Computed values

[DFT (PBEsol)] VPtGa (#63), -3% axial strain in the [010] direction: density of states within about 0.4 eV of the Fermi level = 0.898 states/eV per atom, largest spin moment on one atom = 1.219 μB, uniaxial stress, positive in tension = -7.212 GPa
[DFT (PBEsol)] HgWF6 (#148): onset of strong absorption (10 per μm) = 1.511 eV, reflectance at 589 nm = 3.151 %, refractive index at 589 nm = 1.432, extinction coefficient at 589 nm = 0.000, refractive index at 193 nm = 0.701, extinction coefficient at 193 nm = 1.034
[PBEsol+DMFT] Ni2Cu (#10): largest lasting moment of a d shell in the paramagnet = 0.308 μB, largest instantaneous moment of a d shell = 1.018 μB, mass enhancement of the quasiparticles = 2.175
[r2SCAN meta-GGA] GeIrF6 (#143): formation energy = -1.91 eV per atom